formula; symmetry; system; theory; E_surf [J m-2]
half-Heusler MnIrSb; F-43m; (110) surface; r²SCAN; 1.3